Relaxed structures from a DFT study of cleavage through a sheet of Ag on Cu sites in the (100) plane of Cu (Fm-3m); 3.92 Ag per nm² or 1 per 4 primitive cells of the plane, neutral cell, cut between atomic planes 1.79 Å apart

They can include metastable forms, forms that only their symmetry keeps from distorting, and reference structures, such as a clean host or a free molecule. Many lattices were held, and may come from another functional. Learned potentials proposed many of the starting structures, and made any amorphous part.

A slab (1 Ag and 31 Cu atoms), relaxed in r2SCAN with the first 8 atoms held:
32
Lattice="5.0534 0 0 0 5.0534 0 0 0 25" pbc="T T F"
Cu 0 0.001 11.61
Cu 2.527 0.001 11.61
Cu 0 2.527 11.61
Cu 2.527 2.527 11.61
Cu 1.263 1.264 13.397
Cu 3.79 1.264 13.397
Cu 1.263 3.791 13.397
Cu 3.79 3.791 13.397
Cu 1.264 1.264 6.285
Cu 3.79 1.264 6.285
Cu 1.264 3.79 6.285
Cu 3.79 3.79 6.285
Cu 0 0.001 8.019
Cu 2.527 0.001 8.018
Cu 0 2.527 8.018
Cu 2.527 2.527 8.019
Cu 1.263 1.264 9.818
Cu 3.79 1.264 9.818
Cu 1.263 3.791 9.818
Cu 3.79 3.791 9.818
Cu 0 0.001 15.189
Cu 2.527 0.001 15.188
Cu 0 2.527 15.188
Cu 2.527 2.527 15.188
Cu 1.262 1.263 16.983
Cu 3.791 1.263 16.983
Cu 1.262 3.792 16.983
Cu 3.791 3.792 16.983
Cu 2.527 0.001 18.712
Cu 0 2.527 18.712
Cu 2.527 2.527 18.727
Ag 0 0.001 19.07

A periodic cell of the crystal with a sheet of the guest (AgCu31), relaxed in r2SCAN with its height free:
{"group": "P4/mmm", "cell": {"a": 5.053, "c": 14.481}, "sites": [["Ag", "1b", 0, 0, 0.5], ["Cu", "1a", 0, 0, 0], ["Cu", "1c", 0.5, 0.5, 0], ["Cu", "1d", 0.5, 0.5, 0.5], ["Cu", "2e", 0, 0.5, 0.5], ["Cu", "2f", 0, 0.5, 0], ["Cu", "2g", 0, 0, 0.2481], ["Cu", "2h", 0.5, 0.5, 0.2457], ["Cu", "4i", 0, 0.5, 0.2469], ["Cu", "8r", 0.2496, 0.2496, 0.1234], ["Cu", "8r", 0.2545, 0.2545, 0.3702]]}
